First-principles data

1. alpha-quartz BeF2(0001) [P3_121, no. 152], 10.6-Å-thick slab: DFT-r2SCAN extent of the slab's atomic coordinates along the surface normal 9.501 Å
2. cubic NaH(0 0 1) [Fm-3m, no. 225], 21.6-Å-thick slab: DFT-PBEsol extent of the slab's atomic coordinates along the surface normal 19.20 Å, shortest interatomic distance 2.382 Å
3. tetragonal Li2PdH4(1 0 1) [I4/mmm, no. 139], 3.7-Å-thick slab: DFT-PBE extent of the slab's atomic coordinates along the surface normal 1.800 Å, shortest interatomic distance 1.650 Å
4. LiAg3Pd2H4 [Amm2], (010) surface, 4.6 Å film: DFT-PBE extent of the slab's atomic coordinates along the surface normal 2.979 Å, shortest interatomic distance 1.697 Å
5. monoclinic VMoH(0 1 0) [Cm, no. 8], 6.3-Å-thick slab: DFT-PBE extent of the slab's atomic coordinates along the surface normal 5.400 Å, shortest interatomic distance 1.752 Å
6. α-HGaO2 [Pnma], (010) surface, 6.0 Å film: DFT-PBEsol extent of the slab's atomic coordinates along the surface normal 5.012 Å, shortest interatomic distance 1.019 Å
7. orthorhombic BaH2(0 0 1) [Pnma, no. 62], 11.6-Å-thick slab: DFT-PBEsol extent of the slab's atomic coordinates along the surface normal 9.802 Å, shortest interatomic distance 2.546 Å
8. fluorite-type TiH2(1 1 0), 10.9-Å-thick slab: DFT-PBE extent of the slab's atomic coordinates along the surface normal 9.498 Å, shortest interatomic distance 1.794 Å